Simulation summary

* hexagonal Li$_7$Mg (P$\bar{6}$m2), +2.4% isotropic strain within the (0001) plane: MEAM (force field) energy relative to the unstrained structure 2.290 meV atom⁻¹, avg. in-plane stress (+ = tension) 0.728 GPa
* In3GaO6 (R3), +2.25% shear strain between [0001] and [11-20]: PET-MAD-S 1.6+D3(BJ) (machine-learned potential) energy relative to the unstrained structure 1.324 meV atom⁻¹, τ$_{shear}$ 1.621 GPa